Calculated properties

FeRuTaTi (P4mm, tetragonal)
functional: r2SCAN meta-GGA
imaginary part of the interband dielectric function at 0.5 eV: 45
imaginary part of the interband dielectric function at 0.75 eV: 25
imaginary part of the interband dielectric function at 1 eV: 26
imaginary part of the interband dielectric function at 1.25 eV: 24
imaginary part of the interband dielectric function at 1.5 eV: 27
imaginary part of the interband dielectric function at 2 eV: 30

Nb₂PdTa₂ (I4/mmm, tetragonal)
functional: r2SCAN meta-GGA
tantalum electric field gradient (V_zz): 8.20 ×10²¹ V/m²
Ta-site field-gradient asymmetry parameter: 0.00
magnitude of the Ta quadrupole coupling constant: 629 MHz
highest zero-field quadrupole resonance frequency of the Ta nuclei: 135 MHz
niobium electric field gradient (V_zz): 2.92 ×10²¹ V/m²
Nb-site field-gradient asymmetry parameter: 0.00

YSc2MgO (P4/mmm)
functional: r2SCAN meta-GGA
CIELAB lightness L*: 77
CIELAB red-green coordinate a*: -3
b* value: 3
colour coordinate C* (CIELAB): 4

GeB3 (Imma)
functional: r2SCAN shifted to the HSE06 gap
RI (long-wavelength limit): 3.15
ε_inf: 9.95
real refractive index (589 nm): 3.47
long-wavelength birefringence: 0.430
birefringence (λ = 589 nm): 0.619
direct absorption onset at α = 1 μm⁻¹: 2.70 eV

Ca2Y3Si3O13 (P63/m)
functional: r2SCAN meta-GGA
electron density-of-states effective mass: 4.2 m0
N_c at 300 K: 2.2e+20 cm⁻³
spacing of the two lowest conduction bands in the spin channel of the CBM: 0.42 eV
effective mass of holes: 6.7 m0
hole DOS effective mass: 6.3 m0
hole effective density of states (Nv) at 300 K: 4e+20 cm⁻³

Cu₃Nb₂O₈ (P1̄, triclinic)
functional: r2SCAN meta-GGA
K/G: 2.09
longitudinal wave velocity: 4.55 km/s
shear-wave speed c_s: 2.46 km/s
average elastic wave velocity v_m: 2.75 km/s
θ_D: 346 K
κ_min: 0.94 W m-1 K-1

C₂CrGa₂Mo₃ (P3m1, trigonal)
functional: r2SCAN meta-GGA
CIELAB lightness L*: 75
CIELAB red-green coordinate a*: 1
b* value: 2
colour coordinate C* (CIELAB): 2

AsCaO₆V (P3̄1c, trigonal)
functional: r2SCAN meta-GGA
E_hull: 62 meV/atom
energy of cohesion: 5.28 eV/atom
ρ: 4.14 g/cm3

Ni₃OPt (Pm3̄m, cubic)
functional: r2SCAN meta-GGA
abs. cross section per particle volume (small sphere in water, 400–700 nm): 18 μm²/μm³
abs. cross section per particle volume (small sphere in water, 700–1350 nm): 4.7 μm²/μm³

Ag₃In₆Sr₂ (P6̄2m, hexagonal)
functional: r2SCAN meta-GGA
average Bader charge of Sr: 1.42 e
average Bader charge of Ag: -0.76 e
average Bader charge of In: -0.09 e

FO₃Ra₂Sc (I4mm, tetragonal)
functional: r2SCAN shifted to the HSE06 gap
real part of the refractive index at 589 nm with the electric field perpendicular to c: 1.94
refractive index for 589 nm light polarised parallel to the c-axis: 1.95

AlMnS₄Sc (Imma, orthorhombic)
functional: r2SCAN shifted to the HSE06 gap
n (E ∥ a, λ = 589 nm): 2.62
n_b(589 nm): 2.69
refractive index for 589 nm light polarised parallel to the c-axis: 2.69

Rh₂TaTi (P4/mmm, tetragonal)
functional: r2SCAN meta-GGA
minimum Ti–Rh interatomic distance: 2.60 angstrom
minimum Ta–Rh interatomic distance: 2.85 angstrom

AlLaNi₄ (Cmmm, orthorhombic)
functional: r2SCAN meta-GGA
imaginary part of the interband dielectric function at 0.5 eV: 100
imaginary part of the interband dielectric function at 0.75 eV: 59
imaginary part of the interband dielectric function at 1 eV: 48
imaginary part of the interband dielectric function at 1.25 eV: 38
imaginary part of the interband dielectric function at 1.5 eV: 29
imaginary part of the interband dielectric function at 2 eV: 18

BaSrCaWO6 (Cm)
functional: r2SCAN meta-GGA
mean Bader atomic volume of barium: 22.4 Å^3
mean Bader atomic volume of strontium: 17.3 Å^3
mean Bader atomic volume of calcium: 11.0 Å^3
mean Bader atomic volume of tungsten: 8.5 Å^3
mean Bader atomic volume of oxygen: 14.1 Å^3

Cs₂I₈Mg₃ (C2/m, monoclinic)
functional: r2SCAN+rVV10
5p orbital population per Cs atom (occupied states): 6.0
band center ε_5p − E_VBM of occupied Cs states: -7.54 eV
5p orbital population per I atom (occupied states): 5.7
band center ε_5p − E_VBM of occupied I states: -1.34 eV